Calculated properties

Crystal, Symmetry, Case, Theory, Calculated bandgap energy [eV]
Al3AuY3Si2, P-62m, -, DFT-LDA, 0.00
wolframite InTaO4, P2/c, +0.5% uniaxial strain along [010], HSE06 hybrid DFT, 5.32
Ba2Sc2O5, P4/mmm, at 9 GPa, DD-PBE0, 3.66
GaGeP, P3m1, -, HSE06 hybrid DFT, 1.43
InGeS3, C2/m, -3% isotropic strain within the (001) plane, HSE06+D3(BJ), 2.04
HgCd2MgTe4, P-42m, -, r²SCAN+D3(BJ), 1.12
In2Ga2SSe3, Pm, -3% biaxial strain in the (001) plane, DD-r²SCANH, 2.41
Fe3In, Pm-3m, -, HISS, 0.00